Computed values

r2SCAN+U shifted to the HSE06 gap run on MgFe(CO3)2 [P-1] finished: refractive index in the long-wavelength limit = 1.73, high-frequency relative permittivity = 3.00, RI at 589 nm = 1.75, optical anisotropy Δn in the long-wavelength limit = 0.219, birefringence (λ = 589 nm) = 0.233, ν_d = 50
r²SCAN run on CuZrHfGe4 [Cmcm] finished: Im ε_inter at ħω = 3 eV = 20, Im ε_inter at ħω = 5 eV = 13